Simulation summary

r2SCAN run on Mg₂IrCu₃ (R-3m) finished: C_abs/V of a small sphere in water (400–700 nm) = 17 μm²/μm³, C_abs/V of a small sphere in water (700–1350 nm) = 5.0 μm²/μm³
r2SCAN+rVV10 run on SrHf₄S₈ (C2/m) finished: C_abs/V of a small sphere in water (400–700 nm) = 3.6 μm²/μm³, C_abs/V of a small sphere in water (700–1350 nm) = 17 μm²/μm³